formula; symmetry; system; method; defect formation enthalpy ΔHf [eV]
cubic Al4In3Sr11; Fm-3m, #225; neutral indium vacancy defect, In-rich; r²SCAN; 1.48
Ba3ZnSb2O9; P63/mmc; neutral Ba vacancy, site 4f at 1/3 2/3 0.09, Ba-rich; r²SCAN; 9.96